formula, space group, system, functional, result
cesium auride (CsAu), "Pm-3m, cubic", +1% (001) biaxial strain, PBEsol on HSE06 bands+SOC, "spherically averaged electron mobility μ_n (300 K) 158.3 cm² V⁻¹ s⁻¹; 300 K electron mobility averaged within the strain plane 165.0 cm² V⁻¹ s⁻¹; μ_e at room temperature (⊥ strained plane) 145.0 cm² V⁻¹ s⁻¹; directionally averaged hole mobility at room temperature 357.7 cm² V⁻¹ s⁻¹; in-plane averaged hole mobility μ_h (strained plane, T = 300 K) 349.4 cm² V⁻¹ s⁻¹; μ_p normal to the strained plane at room temperature 374.3 cm² V⁻¹ s⁻¹"
AlGaO3, "R3m, rhombohedral", -0.5% (0001) biaxial strain, PBEsol on HSE06 bands+SOC, spherically averaged electron mobility μ_n (300 K) 96.12 cm² V⁻¹ s⁻¹; 300 K electron mobility averaged within the strain plane 108.5 cm² V⁻¹ s⁻¹; μ_e at room temperature (⊥ strained plane) 71.43 cm² V⁻¹ s⁻¹